Q: What does r2SCAN meta-GGA give for Zr-doped Σ13 (31-40)[0001] symmetric tilt grain boundary in hcp Ru (solute coverage of one atom per 0.83 nm²) (remark: not checked against measurements; the host has moments that may be an artifact)?
A: The surface segregation energy from a substitutional site in bulk Ru, solute left at its as-cleaved site (negative if bound) is -1.68 eV.

Task: estimate the DFT (PBEsol) result for TaSi2 in P6_222, No. 180 (C40-type, [10-10] tensile loading, transverse and shear stresses relaxed) (remark: the same calculation in r2SCAN missed its lab check).
Answer: ideal tensile strength (first maximum of the true stress) 26.0 GPa